First-principles data

At the r²SCAN ΔSCF on r²SCAN+rVV10 geometries level, a Hf atom (bonded to 4 I, and to O of the surface) of intact adsorbed HfI4 on hydroxylated monoclinic HfO2(-111), with 2.3 terminal OH and 2.3 bridging OH per nm² (coverage 0.76 per nm²) (remark: its lab check passed, but had no case like this; its calibration, in a metal, may not carry over; at best metastable, as a reacted form is lower; a bond of the surface opens; less sure for a transition metal in a compound) shows a core-level Hf 4f7/2 binding energy (from the vacuum level of the adsorbate-free surface, calibrated to one measured line) of 22.11 eV.